Computed values

Cu3NbTe2S2 (space group Cmm2), (110) surface | r2SCAN meta-GGA (remark: may be polar) | surface energy 0.58 J/m²
GeTe3 (space group Pmm2), (010) surface | r²SCAN+rVV10 | surface energy 0.27 J/m²
ZrPtAl (space group P-62m), (11-21) surface | r2SCAN meta-GGA | surface energy 1.79 J/m²
NdGa3 (space group P63/mmc), (20-21) surface | r2SCAN meta-GGA | surface energy 1.04 J/m²
Ba15MgZr12Ti4O48 (space group Cm), (100) surface | r2SCAN meta-GGA | surface energy 1.00 J/m²
Ca2Pt7AlP3 (space group I-4m2), (001) surface | r2SCAN meta-GGA | surface energy 1.30 J/m²
CsAsSe2 (space group P21/c), (010) surface | r2SCAN meta-GGA | surface energy 0.13 J/m²
K2Pb2Te3 (space group Pnma), (111) surface | r²SCAN+rVV10 | surface energy 0.33 J/m²